Computed values

When W2CuNiAl8 in P4/mmm is calculated with SevenNet-l3i5 (machine-learned potential), the formation energy per atom is -0.16 eV atom⁻¹.
When Ag2GaBC2 in P-6m2, #187 is calculated with DFT (PBEsol) (remark: doubtful), the formation energy per atom is 0.92 eV atom⁻¹.
We ran PBE+D3 on Cd3SeTe2 in Cm (Cm order with 39% unlike pairs) and found that its formation energy per atom is -0.48 eV atom⁻¹.
We ran DFT-LDA on FeCoB2 in I-4m2, #119 (remark: doubtful: it includes the strain energy of another functional's geometry) and found that its formation energy per atom is -0.46 eV atom⁻¹.
When PbSrGe2O6 in P4/mmm, #123 is calculated with WC (remark: doubtful: it includes the strain energy of another functional's geometry), the formation energy per atom is -1.85 eV atom⁻¹.
We ran SevenNet-l3i5 (machine-learned potential) on Mn3AgZn4 in Cmmm, #65 and found that its formation energy per atom is 0.05 eV atom⁻¹.
We ran r2SCAN meta-GGA on L12 lanthanum tristannide and found that its formation energy per atom is -0.57 eV atom⁻¹. Experiment gives LaSn3 (Pm-3m) a formation enthalpy of -0.6532 eV/atom (AuCu3 type, 298 K, DTA).
We ran PBE+D3 on 2H-silicon carbide in P6_3mc, #186 (wurtzite starting geometry) (remark: doubtful: it includes the strain energy of another functional's geometry) and found that its formation energy per atom is -0.37 eV atom⁻¹. When SiC (3C, F-43m) is measured, the formation enthalpy is -62.7 kJ/mol (298 K).
We ran DFT (PBE) on WMo3Te8 in Imm2, #44 (remark: doubtful: it includes the strain energy of another functional's geometry) and found that its formation energy per atom is -0.18 eV atom⁻¹.
We ran DFT (PBEsol) on SnCO4 in C2/m and found that its formation energy per atom is -1.11 eV atom⁻¹.
We ran r2SCAN meta-GGA on Ga3P2As in Cm and found that its formation energy per atom is -0.48 eV atom⁻¹.
When LiBeAs in P4/nmm, #129 is calculated with AM05 (remark: doubtful: it includes the strain energy of another functional's geometry), the formation energy per atom is -0.47 eV atom⁻¹.
When Ni3AgCu2In2 in Pmm2 is calculated with DFT (PBE), the formation energy per atom is 0.00 eV atom⁻¹.
When Zr2CN in R-3m is calculated with DFT (PBE), the formation energy per atom is -1.39 eV atom⁻¹.
When Pb2ZrTiO6 in Pmm2 is calculated with DFT (PBE), the formation energy per atom is -2.37 eV atom⁻¹.
We ran PBE+U on Ba2MnB2O6 in R-3m, #166 and found that its formation energy per atom is -2.96 eV atom⁻¹.